{"formula": "alpha-quartz SiO2", "case": "carbon–carbon complex (CO–CSi), C1-symmetric defect with net charge 0", "xc": "PBEsol at r2SCAN's lattice", "bond length r(C–C) in the defect center [angstrom]": 1.366, "⟨d(C–O)⟩ over 2 O neighbours of the defect C closest to O [angstrom]": 1.335}
{"formula": "clean Ru(0001)", "case": "reaction [C5H7O2]* + Ru(dmbd)(CO)3 → [C5H7O2]Ru(dmbd)(CO)2* + CO (Ru(dmbd)(CO)3 = tricarbonyl(2,3-dimethylbutadiene)ruthenium) at a full inhibitor layer of acetylacetone (enol) (bound by Hacac → C5H7O2* + ½ H2; 2.5 per nm²), less one molecule per cell,, surface cell area 1.57 nm²", "xc": "rev-vdW-DF2//r2SCAN+rVV10", "remark": "not checked against measurements; other bonds change too", "ΔE_rxn (separated reactants → separated products) [eV]": 0.67}
{"formula": "N on O's site in amorphous In-Ga oxide (In:Ga = 1:2)", "case": "at an O site originally bonded to Ga at 1.79 Å, Ga at 1.83 Å, Fermi level at the conduction band minimum, against ½N2 and ½O2", "xc": "HISS", "remark": "a learned potential made the glass; not checked against measurements, and a related check on crystals missed; a single hole may be bound too weakly; one site in one model", "formation energy at charge 0 [eV]": 4.70}
{"formula": "beta-Si3N4", "sg": "P6_3/m", "case": "phosphorus–oxygen complex (P_{Si}–O_{i}), charge 0, spin 1/2, about Cs symmetry, nucleus: N with 3 Si at 1.73 Å, 2.8 Å from the atom with the most spin, mean of 2 alike", "xc": "r2SCAN on HSE06 geometries", "e²Qq/h (¹⁴N) [MHz]": -2.24, "net unpaired spin inside the atomic Voronoi polyhedron [electrons]": 0.018}
{"formula": "dissociation of adsorbed SiH3Cl into adsorbed SiH2Cl and H on Cu(111)", "xc": "optB88-vdW//rev-vdW-DF2", "remark": "the same calculation in rev-vdW-DF2 missed its lab check", "reaction barrier measured from the adsorbed reactant [eV]": 0.04, "apparent activation energy relative to the gas-phase reactant [eV]": -0.23}
{"formula": "amorphous InGaZnO_x (In/Ga/Zn molar ratio 1/3/2)", "case": "O atom (neighbours Ga at 1.80 Å (which has 3 O), Zn at 1.92 Å (4 O), Ga at 1.95 Å (5 O); 2.48 Å from the defect) at an O vacancy (charge +1; the missing O was bonded to 2 In, 1 Ga and 1 Zn; nearest metals In at 1.7 Å, Ga at 1.8 Å, Zn at 2.6 Å, In at 2.6 Å and Ga at 3.7 Å)", "xc": "r²SCAN", "remark": "not checked against measurements; a learned potential made the glass; this form is never the stable one in HSE06", "isotropic ¹⁷O hyperfine constant a_iso [MHz]": -20.3, "principal value of A(¹⁷O) with the smallest magnitude [MHz]": -7.0, "principal ¹⁷O hyperfine coupling constant of intermediate magnitude [MHz]": -7.4, "principal value of A(¹⁷O) with the largest magnitude [MHz]": -46.4}
{"formula": "the gas-phase reaction SiCl3(dmp) → SiCl3 + dmp", "case": "dmp: 3-dimethylaminopropyl", "xc": "a collision-limit estimate on PBE0-D3(BJ)", "remark": "not checked against measurements", "log10(k∞,max/s⁻¹) at 200 °C": -19.7, "log10(k∞,max/s⁻¹) at 300 °C": -12.6, "log10(k∞,max/s⁻¹) at 400 °C": -7.5}
{"formula": "dissociative electron attachment to gas-phase HNiPr2 yielding NiPr2⁻ + H", "case": "parent molecule: diisopropylamine", "xc": "B2GP-PLYP-D3(BJ)//ωB97X-D3(BJ)", "remark": "not checked against measurements", "thermodynamic threshold (T = 0 K) [eV]": 3.16}
{"formula": "gas-phase dissociative electron attachment e⁻ + Ir(allyl)(CO)3 → Ir(CO)3⁻ + allyl", "xc": "B2GP-PLYP-D3(BJ)//ωB97X-D3(BJ)", "remark": "not checked against measurements", "thermodynamic threshold (T = 0 K) [eV]": 0.28}
{"formula": "initially bare wurtzite ZnO(10-10), after adsorbing 6.0 HF per nm²", "case": "removal of one surface atom as H2O(g), 1.34 nm² cell", "xc": "RPBE//r2SCAN+rVV10", "remark": "not checked against measurements; a rebuilt layer, which a real surface needn't reach; an upper bound", "removal energy of the most easily removed site found, with surface species providing any ligands [eV]": 0.95}
{"formula": "Pca2₁ ZrO2 with 6.25% Pr on cation sites, compensated by vacancies on 1.56% of O sites", "case": "relaxed lattice parameters and positions (zero stress), one Zr30Pr2O63 SQS, no configurational averaging", "xc": "HSE", "mean static dielectric constant at fixed strain": 25.8, "static dielectric tensor component ε11 at fixed strain, with 1 along the long axis a": 21.7, "clamped static relative permittivity along b": 27.1, "clamped static relative permittivity along the polar axis c": 28.7}
{"formula": "O vacancy near the amorphous Al2O3/amorphous InGaZn4O7 interface", "case": "2.2 Å into the amorphous InGaZn4O7 from interface 1, total charge +2, reaction: H in the O vacancy + H on a nearby anion → the vacancy + H2", "xc": "HSE", "remark": "one path at one site in one model; not checked against measurements", "barrier height for the reverse reaction [eV]": 0.32}
{"formula": "one antimony atom on free-standing graphene with a double vacancy whose 4 edge atoms are replaced by oxygen", "xc": "rev-vdW-DF2 on r2SCAN+rVV10 geometries", "remark": "the same calculation in r2SCAN+rVV10 missed its lab check", "E_ads at the most favorable site, referenced to the isolated atom, positive for binding [eV]": 0.19, "ΔETS for atom permeation, referenced to the gas-phase atom [eV]": 1.26, "energy change from an adatom on the pristine sheet to the most stable site [eV]": -0.01, "energy relative to an adatom on the pristine sheet at the transition state for passing through [eV]": 1.44}
{"formula": "gaseous Ni(PF3)2", "case": "name: bis(trifluorophosphine)nickel", "xc": "B2GP-PLYP-D3(BJ)//ωB97X-D3(BJ)", "remark": "not checked against measurements; the double hybrid and the other functionals disagree", "vertical IP [eV]": 9.52, "AIE [eV]": 8.65}
{"formula": "SiClI3(ads) on TaSi2(10-12) with Si termination", "xc": "RPBE//rev-vdW-DF2", "remark": "the same calculation in rev-vdW-DF2 missed its lab check", "Ead (negative = bound) [eV]": 0.44, "formation energy referenced to gas-phase HCl, SiH4, HI and H2 [eV]": -1.96}
{"formula": "otherwise H-terminated Si(111)", "case": "band of the symmetric Si-Cl stretch of Cl bonded to Si (mixed with the Si-Si stretch of SiH bonded to two Cl and Si; one mode per cell) at the reacting site after the step SiH2Cl2(g) → SiHCl2* + H* (at two neighbouring top atoms (bare Si and bare Si)), 1.2 nm² surface cell", "xc": "GGA-PBEsol", "remark": "not checked against measurements; the product may have lower forms", "IR intensity per cell with the field normal to the surface [km/mol]": 19}
{"formula": "polar orthorhombic (Pca21) ZrO2 with Ga on 3.12% of the cation sites, Sc on 3.12% of the cation sites and compensating vacancies on 1.56% of the O sites", "case": "stress-free, one quasi-random Zr30GaScO63 cell, single domain, axis 1 the long one and 3 along the polarization as counted from fluorite", "xc": "HSE", "remark": "not checked against measurements", "elastic tensor component C44 [GPa]": 78, "elastic tensor component C55 [GPa]": 67, "elastic tensor component C66 [GPa]": 106}
{"formula": "gaseous Nb(OH)2", "case": "name: dihydroxoniobium", "xc": "PBE0-D3(BJ)//ωB97X-D3(BJ)", "remark": "not checked against measurements", "vertical IP [eV]": 7.18, "AIE [eV]": 7.10, "vertical electron affinity [eV]": 0.23, "adiabatic electron affinity EA_ad [eV]": 0.26, "anion VDE [eV]": 0.25}
{"formula": "gas-phase dissociative electron attachment e⁻ + MePO3H2 → CH3P(O)OH + OH⁻", "case": "parent molecule: methylphosphonic acid", "xc": "CCSD(T)//ωB97X-D3(BJ)", "remark": "not checked against measurements", "thermodynamic threshold (T = 0 K) [eV]": 3.37}
{"formula": "clean Rh(111)", "case": "surface Rh atom (bonded to 9 Rh, and to Cl and Si of the adsorbate; 0.1 Å above the adsorbate-free surface's top heavy atom) beside intact adsorbed SiCl2, areal coverage of 1.01 per square nanometer", "xc": "r2SCAN on r2SCAN+rVV10 geometries", "remark": "at best metastable, as a reacted form is lower", "atoms-in-molecules (AIM) charge on Rh in the ground state [e]": 0.06, "Bader charge on Rh in the core-hole state, including the charge of the hole [e]": -0.06}
{"formula": "charge-compensated Yb-doped HfO2, space group Pbcn (No. 60), 6.25% cation-site doping, 1.56% of O sites vacant", "case": "relaxed lattice parameters and positions (zero stress), one Hf30Yb2O63 SQS, no configurational averaging", "xc": "r2SCAN+rVV10", "cell volume normalized per cation site [Å^3]": 36.16}
{"formula": "the gas-phase reaction TaCl4(OMe) → TaCl4 + OMe", "xc": "r2SCAN-D4//PBE0-D3(BJ)", "remark": "not checked against measurements", "ΔH_diss(298 K) of the bond [kJ mol⁻¹]": 379.1}
{"formula": "Pd(PF3)(g) + e⁻ → Pd(g) + PF3⁻(g)", "xc": "r2SCAN-D4//ωB97X-D3(BJ)", "remark": "not checked against measurements", "thermodynamic threshold (T = 0 K) [eV]": 2.61}
{"formula": "gas-phase reaction cyclo[CH(SiH3)CHCHCHCH] → CpH + SiH2", "xc": "r2SCAN-D4//PBE0-D3(BJ)", "remark": "not checked against measurements", "ΔHr(T = 298 K) [kJ mol⁻¹]": 263.8}